Crystal; Case; Method; Remark; VBM depth below vacuum [eV]
In₂Se₃ (diindium triselenide); 2D sheet; GGA-PBEsol; -; 6.2
HfZr2S6; sheet, +3% uniaxial strain in its plane, at right angles to a shortest lattice vector, other dimensions held; DFT-LDA; -; 6.5
ordered Mo₀.₂₅W₀.₇₅Se₁.₅Te₀.₅; 2D sheet, uniaxially strained in-plane by +2%, normal to a shortest lattice vector; GGA-PBEsol; doubtful; 4.9
PbBr₂ (lead dibromide); 2D sheet, +4.8% equibiaxial in-plane strain; HSE06@PBE; -; 7.5